| Formula | Method | Δz of Pd from the topmost clean-surface atoms (positive outward) [angstrom] | Pd displacement from the ideal lattice site [angstrom] | Minimum Pd–Al interatomic distance [angstrom] | Minimum Pd–Co interatomic distance [angstrom] | Bader charge on Pd [e] | Δr_max (host atoms) [angstrom] |
|---|---|---|---|---|---|---|---|
| Pd in place of one Co atom 2.1 Å below the Al/Co-terminated CoAl(110) surface | rev-vdW-DF2 | -2.10 | 0.04 | 2.52 | 2.78 | -1.84 | 0.16 |